Simulation summary

[DFT (LDA)] FePd (Pm-3m), at 3 GPa (remark: not the ground state): density of states within about 0.2 eV of the Fermi level = 1.483 states/eV per atom, mean Fermi velocity = 2.690 10⁵ m/s, spin polarisation near the Fermi level = -87.10 %, largest spin moment on one atom = 2.841 μB [observed: FePd (CuAu (L1_0) type, ordered, P4/mmm) at ambient pressure: ordered moment = 2.9 μB (for Fe, extrapolated to 0 K, neutron diffraction and magnetization)]
[DFT (r2SCAN)] Zr3Mo2N5 (R-3m): density of states within about 0.2 eV of the Fermi level = 0.470 states/eV per atom
[DFT (LDA)] ZrRuN2 (P-3m1): density of states within about 0.2 eV of the Fermi level = 0.723 states/eV per atom, mean Fermi velocity = 2.242 10⁵ m/s
[WC] rock-salt LuS (Fm-3m): density of states within about 0.2 eV of the Fermi level = 0.428 states/eV per atom, mean Fermi velocity = 9.102 10⁵ m/s
[DFT (PBE)] Heusler Ni2FeSi: density of states within about 0.2 eV of the Fermi level = 0.772 states/eV per atom, mean Fermi velocity = 3.607 10⁵ m/s, spin polarisation near the Fermi level = -42.81 %, largest spin moment on one atom = 2.629 μB
[DFT (PBE)] HoAs (Fm-3m), +1.5% biaxial strain in the (110) plane (remark: not the ground state; doubtful): density of states within about 0.2 eV of the Fermi level = 8.543 states/eV per atom, spin polarisation near the Fermi level = -97.33 %
[DFT (PBE)] AgCuAl2 (Pmmm), on the lattice of AgCuIn2: density of states within about 0.2 eV of the Fermi level = 0.362 states/eV per atom, mean Fermi velocity = 9.084 10⁵ m/s
[DFT (PBE)] Ag3Cu3Al2 (Pm): density of states within about 0.2 eV of the Fermi level = 0.320 states/eV per atom
[DFT (PBEsol)] CdSiSeTe2, isolated sheet, uniaxial ΔL/L0 = +0.5% along the in-plane direction orthogonal to a shortest lattice vector (remark: doubtful): density of states within about 0.2 eV of the Fermi level = 0.359 states/eV per atom
[r²SCAN+SOC] cubic Ga3Au (Pm-3n), P = 2.5 GPa (remark: doubtful): density of states within about 0.2 eV of the Fermi level = 0.378 states/eV per atom
[DFT (PBE)] orthorhombic TiWO4 (Cmmm): density of states within about 0.2 eV of the Fermi level = 0.640 states/eV per atom, shear modulus (Hill average) = 104.0 GPa, Young's modulus (Hill average) = 271.2 GPa
[DFT (PBE)] tetragonal TiLaO2Se (P4/mmm): density of states within about 0.2 eV of the Fermi level = 0.398 states/eV per atom